Simulation summary

Task: estimate the hybrid DFT (HSE06) result for an added F atom (bonded to 2 In at 2.10 to 2.14 Å with an angle of 106°; 1.0 Å into the amorphous InGaZn4O7 from the interface) at an O vacancy with added F (charge +1; 1.0 Å into the amorphous InGaZn4O7 from the interface) in a stack of amorphous Al2O3 on amorphous InGaZn4O7 (remark: one small model of the interface; includes a wider rearrangement of the stack).
Answer: ground-state IAO charge of F -0.54 e